{"formula": "low-density amorphous InGaZnO₄ (4.75 g/cm³)", "case": "Zn atom (bonded to 3 O at 1.83 to 2.01 Å), melt-quench model no. 2, without defects", "xc": "LAK on r2SCAN geometries", "remark": "such values missed their lab check; a learned potential made the glass", "quadrupole coupling C_Q of ⁶⁷Zn [MHz]": 51.6}
{"formula": "a-Al₂O₃ with an OH site density of 7.2 sites/nm²", "case": "reaction OH* + benzotriazole → C6H4N3* + H2O, at a gas pressure of 10 Pa, in a 1.11 nm² simulation cell", "xc": "transition-state theory on rev-vdW-DF2//r2SCAN+rVV10", "remark": "this method missed its lab check on sticking probabilities; a higher saddle may lie on the way; includes a surface proton's move; one patch of a glass that a learned potential made; other bonds change too; the slab has a lower form", "log10 of the net rate per site in s⁻¹, ignoring competing reactions (150 °C)": 0.5, "log10 of the net rate per site in s⁻¹, ignoring competing reactions (250 °C)": 2.1, "log10 of the net rate per site in s⁻¹, ignoring competing reactions (350 °C)": 2.1, "log10 of the net rate per site in s⁻¹, ignoring competing reactions (450 °C)": 2.1}
{"formula": "W–O bond-breaking step in the wet etching of WO₃ (modeled by the WO₂(OH)-OWO₂OH cluster) by aqueous HO₂⁻ with retention of the etchant's O–O bond", "case": "explicit solvation by 3 further H2O, 1 mol dm⁻³ etchant, mechanism in which the metal first coordinates the new ligand", "xc": "PBE0-D3(BJ)/SMD//B3LYP-D4", "remark": "this method missed its lab check; rough, as its top isn't a saddle; the metal has fewer neighbors than in many solids, so may react far more easily than its film; the metal may hold too few waters; ωB97M-V's barriers on metals are below measured ones; forms with a further bridge, which can be much lower, were left out", "Gibbs energy barrier at 25 °C (largest rise from the reactants or any minimum reached first) [kJ/mol]": 38.7, "log10 of the Eyring rate per bond in s⁻¹ (25 °C, 1 mol/L of etchant)": 6.0}
{"formula": "Si dangling bond with mixed back-bonding (two C, one N) near nitrided-SiO₂-covered 4H-SiC(112̄0)", "case": "0.6 Å into the 4H-SiC from interface 1, total charge 0, reaction: Si• + H2 → Si-H + H", "xc": "r2SCAN+rVV10", "remark": "one path at one site in one model; the same calculation in HSE06 missed its lab check", "energy of the initial state relative to the neutral dangling bond alone and H2 in the gas [eV]": 0.05, "energy of the final state relative to the neutral dangling bond alone and H2 in the gas [eV]": 0.59, "reaction energy from separated reactants to separated products [eV]": 0.67}
{"formula": "gas-phase reaction BiMe2(NEtMe) → BiMe2 + NEtMe", "xc": "PBE0-D3(BJ)", "Bi-N distance to the leaving ligand in the reactant [Å]": 2.181, "total Wiberg-Mayer bond order to the leaving ligand": 0.80, "relaxed force constant of the bond that breaks [N/m]": 195, "Bader charge on the leaving ligand in the reactant [e]": -0.48, "electronic dissociation energy to unrelaxed fragments [kJ/mol]": 191}
{"formula": "the reaction BHCl* → BH* + Cl* on W(110)", "xc": "rev-vdW-DF2", "remark": "this method missed its lab check", "activation barrier from the adsorbed reactant [eV]": 0.40}
{"formula": "amorphous-phase Ga₂O₃", "case": "O atom (neighbours Ga at 1.78 Å (which has 4 O), Ga at 1.89 Å (4 O), Ga at 1.91 Å (4 O); 2.06 Å from the defect) at an O vacancy (charge +1; the missing O was bonded to 3 Ga; nearest metals Ga at 1.7 Å, Ga at 1.7 Å, Ga at 2.5 Å, Ga at 3.1 Å and Ga at 3.1 Å)", "xc": "DFT (r2SCAN)", "remark": "a learned potential made the glass; this form is never the stable one in HSE06", "net s spin on the atom (in its PAW sphere) [electrons]": 0.007, "net p spin on the atom (in its PAW sphere) [electrons]": 0.048}
{"formula": "W(NtBu)2(NMe2)2 adsorbed on amorphous Si3N4 with 4.3 NH2 and 4.3 NH per nm²", "case": "molecular adsorption, coverage 0.43 nm⁻²", "xc": "r2SCAN+rVV10", "remark": "partly dissociated, with a bond stretched by over 18%; one small patch, and a learned potential made the glass; the surface is metastable, as it has a lower form; a bond of the surface opens", "net Bader charge on the adsorbate [e]": -0.09, "vacuum level shift on adsorption [eV]": -0.30}
{"formula": "perovskite LaLuO3", "case": "(001) film at -3% biaxial strain, space group P21/m, pseudocubic axes a ≤ b", "xc": "PBEsol on r2SCAN+rVV10 geometries", "remark": "not checked against measurements", "mean Born effective charge of O along a [e]": -2.73, "mean Born effective charge of O along b [e]": -2.55, "mean Born effective charge of O along c [e]": -2.72}
{"formula": "free-standing (1̄01) slab of monoclinic (P21/c) ZrO₂ with 8 cation layers", "case": "H₂O uptake: 2 per 35 Å² per face", "xc": "r2SCAN+rVV10", "remark": "this method missed its lab check", "surface energy (mean of both faces, relative to the crystal and free H2O at 0 K) [J/m2]": 0.22, "energy change from the bare film (per H2O taken up, negative if favorable) [eV]": -1.582}
{"formula": "In-Ga-Zn oxide (amorphous, 3:1:2 metal atomic ratio)", "case": "Zn atom (bonded to 5 O; 3.64 Å from the defect) at an O vacancy holding one H (charge +1; as H on metal; the missing O was bonded to 4 In; nearest metals In at 2.1 Å, In at 2.3 Å, In at 2.3 Å, In at 2.5 Å and Ga at 3.5 Å)", "xc": "DFT (r2SCAN)", "remark": "such values missed their lab check; a learned potential made the glass", "quadrupole coupling C_Q of ⁶⁷Zn [MHz]": 21.1, "field-gradient asymmetry η": 0.60}
{"formula": "gaseous RhOI", "case": "name: iodooxorhodium", "xc": "ωB97X-D3(BJ)", "Hirshfeld charge on the Rh atom [e]": 0.44, "Hirshfeld charge on the O atom [e]": -0.25, "Hirshfeld charge on the I atom [e]": -0.20, "Hirshfeld spin population on the Rh atom": 1.25, "Hirshfeld spin population on the O atom": 0.72, "Hirshfeld spin population on the I atom": 0.03}
{"formula": "isolated Co⁰–As⁰ atom pair", "case": "lowest electronic state found, positive when As carries the partial positive charge", "xc": "scalar-relativistic r2SCAN", "dipole moment (0.6 Å apart) [D]": 2.10, "dipole moment (0.7 Å apart) [D]": 0.95, "dipole moment (0.8 Å apart) [D]": -1.33, "dipole moment (0.9 Å apart) [D]": -0.83, "dipole moment (1 Å apart) [D]": -0.41, "dipole moment (1.1 Å apart) [D]": 1.14}
{"formula": "gas-phase DI channel e⁻ + IO₂ → 2e⁻ + IO⁺ + O", "xc": "r2SCAN-D4//ωB97X-D3(BJ)", "remark": "not checked against measurements", "thermochemical threshold energy at 0 K [eV]": 12.29}
{"formula": "asymmetric CSL boundary of fcc Ir with an O interstitial, Σ75, 52.2°, (3 4̄ 0)/(2 1̄1 10)", "case": "stability rank 42 (of 132 sites, from the most stable down) by ML interatomic potential, 0.9 solute atoms per nm² of area", "xc": "DFT (PBEsol)", "remark": "not checked against measurements", "segregation energy from its most stable site in bulk Ir (negative if bound) [eV]": -1.06}
{"formula": "O_i near the a-HfO₂/a-InGaZn₄O₇ interface", "case": "3.1 Å into the amorphous InGaZn4O7 from interface 1, bonded to 1 Ga + 1 In + 2 Zn at charge 0, bonded to 1 Ga + 1 In + 2 Zn at charge -2", "xc": "hybrid DFT (HSE06)", "remark": "one site in one model", "net spin moment (charge state -2) [μB]": 0.00, "length of the O atom's shortest bond, to Zn (charge state -2) [Å]": 1.925, "intrinsic atomic orbital (IAO) charge of the O atom (charge state -2) [e]": -1.05}
{"formula": "reaction HONO(g) → NO₂(g) + H(g)", "case": "parent molecule: nitrous acid", "xc": "r2SCAN-D4//ωB97X-D3(BJ)", "remark": "not checked against measurements", "bond dissociation energy at 0 K [eV]": 2.96}
{"formula": "molybdenum", "sg": "#229", "case": "Si randomly substituted for Mo, 12.0 defects per 100 lattice sites, static lattice, directionally averaged", "xc": "LDA + Kubo-Greenwood on PBEsol geometries", "remark": "not checked against measurements", "residual resistivity [μΩ cm]": 86.1, "residual resistivity per defect concentration [μΩ cm per % of sites]": 7.2}
{"formula": "isolated Na⁰–Ga⁰ atom pair", "case": "screened-to-unscreened ratio of the internuclear potential, for the lowest state found", "xc": "scalar-relativistic r2SCAN", "remark": "not checked against measurements", "screening function (1 Å apart)": 0.0111, "screening function (1.1 Å apart)": 0.00775, "screening function (1.2 Å apart)": 0.00556, "screening function (1.3 Å apart)": 0.00409, "screening function (1.4 Å apart)": 0.00307, "screening function (1.5 Å apart)": 0.00233}
{"formula": "2×1-reconstructed Si(001), otherwise H-terminated", "case": "reaction Si2H6(g) → SiH3* + SiH3* (dissociative adsorption; SiH3 goes to the P atom and SiH3 to the Si atom) at the two atoms of one dimer (bare Si and bare P), surface cell area 2.36 nm²", "xc": "r2SCAN+rVV10", "remark": "not checked against measurements", "adsorption energy before reaction (negative if bound) [eV]": -0.40, "reaction energy (from the separated reactants to the product) [eV]": -0.89}
{"formula": "clean Ta(110) surface", "case": "reaction BuSH → SH* + C4H9* (BuSH = butanethiol), 1.23 nm² surface unit cell", "xc": "RPBE//r2SCAN+rVV10", "remark": "r2SCAN+rVV10 missed its lab check on barriers; a lower path may exist", "activation barrier (from the adsorbed state) [eV]": 0.82, "transition-state energy (relative to the separated reactants) [eV]": 0.03}
{"formula": "amorphous In-Ga-Zn oxide (In:Ga:Zn = 2:1:2)", "case": "O atom (of those within 4 Å) whose 1s level changes most at an O vacancy holding one H (charge -1; with two electrons trapped on metals)", "xc": "HSE06 on r2SCAN geometries", "remark": "such values missed their lab check; a learned potential made the glass; most sites may ionize in a larger cell; some sites aren't minima in HSE06; some sites include a lasting rearrangement of the glass; most sites are probably less stable than at charge +1", "size of the quadrupole coupling C_Q of ¹⁷O (mean over 10 sites) [MHz]": 4.12, "size of the quadrupole coupling C_Q of ¹⁷O (lowest of 10 sites) [MHz]": 1.92, "size of the quadrupole coupling C_Q of ¹⁷O (highest of 10 sites) [MHz]": 6.51, "scatter (1σ) of the size of the quadrupole coupling C_Q of ¹⁷O (over 10 sites) [MHz]": 1.32}
{"formula": "a free-standing (11-20) film of 14 cation layers cut from wurtzite (P63mc) ZnO", "case": "bare", "xc": "one-shot HSE06 on r2SCAN+rVV10 orbitals and geometries", "remark": "not checked against measurements", "surface energy (mean of both faces) [J/m2]": 1.04, "energy relative to the bulk wurtzite (P63mc) phase [meV per cation]": 135.1}
{"formula": "bare Rh(111)", "case": "O atom (bonded to H and C) of intact adsorbed HCOOH, coverage 1.01 per nm²", "xc": "r2SCAN on r2SCAN+rVV10 geometries", "remark": "at best metastable, as a reacted form is lower", "Bader charge of O (ground state) [e]": -1.21, "Bader charge of O (with the core hole, counting its charge) [e]": -0.79, "adsorbate's gain of Bader electrons with the core hole (which overstates the charge transfer)": 0.63}